DFT results

r2SCAN on r2SCAN+rVV10 geometries gives a C atom (bonded to O and Co; C-O 1.16 Å, C-Co 1.72 Å) of intact adsorbed dicobalt hexacarbonyl tert-butylacetylene on bare amorphous InGaZnO4 (coverage 0.86 per nm²) (remark: one small patch, and a learned potential made the glass; less sure, as electrons probably drifted into a level that the hole pulls down) a Bader charge of C with the core hole (hole charge included) of 0.39 e and a gain in QTAIM electron population of the adsorbate due to the core hole (exaggerates the charge transfer) of 0.11.